First-principles data

α-quartz SiO2(10-10) with 7.6 vicinal silanols per nm², etch step (*O)3Si(OH) + HF(g) → (*O)2SiF(OH) + *OH (HF breaking the Si-O back bond), 1.31 nm² cell / r2SCAN+rVV10 (remark: not checked against measurements) / adsorption energy of the pre-reaction complex (negative if exothermic): -0.68 eV